Computed values

Ta8MnB18 [No. 166]; DFT (r2SCAN); largest atomic moment: 3.50 μB; magnetisation: 0.00 T; size of the spin polarisation at Fermi level: 0.00 %; lead of parallel spins over the best other order: -76 meV per magnetic atom
FeCuC [No. 2]; DFT (r2SCAN) (remark: the magnetic order is undecided); largest atomic moment: 2.83 μB; magnetisation: 0.93 T; size of the spin polarisation at Fermi level: 42 %; lead of parallel spins over the best other order: 0.0 meV per magnetic atom
Ta4FeSi [No. 124]; DFT (r2SCAN); largest atomic moment: 1.58 μB; magnetisation: 0.00 T; size of the spin polarisation at Fermi level: 0.00 %; lead of parallel spins over the best other order: -18 meV per magnetic atom
orthorhombic perovskite SrRhO3; DFT (r2SCAN); largest atomic moment: 0.50 μB; magnetisation: 0.19 T; size of the spin polarisation at Fermi level: 100 %; lead of parallel spins over the best other order: 27 meV per magnetic atom
NbCrPt5 [Immm]; DFT (r2SCAN); largest atomic moment: 3.13 μB; magnetisation: 0.03 T; size of the spin polarisation at Fermi level: 24 %; lead of parallel spins over the best other order: -339 meV per magnetic atom
Bi2Ni2S5 [No. 143]; r2SCAN+rVV10; largest atomic moment: 1.21 μB; magnetisation: 0.00 T; size of the spin polarisation at Fermi level: 100 %
Sr2Mo2O5 [No. 65]; DFT (r2SCAN); largest atomic moment: 0.89 μB; magnetisation: 0.00 T; size of the spin polarisation at Fermi level: 0.00 %; lead of parallel spins over the best other order: -119 meV per magnetic atom
MgCoCu [No. 74]; DFT (r2SCAN); largest atomic moment: 1.67 μB; magnetisation: 0.00 T; size of the spin polarisation at Fermi level: 0.00 %; lead of parallel spins over the best other order: -59 meV per magnetic atom
CuMgAuO2 [No. 38]; DFT (r2SCAN) (remark: the magnetic order is undecided); largest atomic moment: 0.60 μB; magnetisation: 0.00 T; size of the spin polarisation at Fermi level: 12 %
K4CaRhNb4O15 [No. 83]; SCAN (remark: the magnetic order is undecided); largest atomic moment: 0.43 μB; magnetisation: 0.04 T; size of the spin polarisation at Fermi level: 100 %; lead of parallel spins over the best other order: -1 meV per magnetic atom
AgGaSiO5 [No. 1]; DFT (r2SCAN); largest atomic moment: 0.56 μB; magnetisation: 0.00 T; size of the spin polarisation at Fermi level: 87 %; lead of parallel spins over the best other order: -14 meV per magnetic atom
CrTa17N9 [No. 1]; DFT (r2SCAN); largest atomic moment: 2.19 μB; magnetisation: 0.00 T; size of the spin polarisation at Fermi level: 0.00 %; lead of parallel spins over the best other order: -44 meV per magnetic atom
LiFe2F6 [No. 102]; r2SCAN+U; largest atomic moment: 4.08 μB; magnetisation: 0.00 T; lead of parallel spins over the best other order: -36 meV per magnetic atom
SrMn3O4 [P-43m]; hybrid DFT (HSE06); largest atomic moment: 4.05 μB; magnetisation: 0.00 T; lead of parallel spins over the best other order: -118 meV per magnetic atom
MnPdGe2 [No. 11]; DFT (r2SCAN) (remark: the magnetic order is undecided); largest atomic moment: 3.33 μB; magnetisation: 0.53 T; size of the spin polarisation at Fermi level: 4 %; lead of parallel spins over the best other order: 0.0 meV per magnetic atom
TiCu3Au2 [No. 123]; DFT (r2SCAN) (remark: the magnetic order is undecided); largest atomic moment: 0.75 μB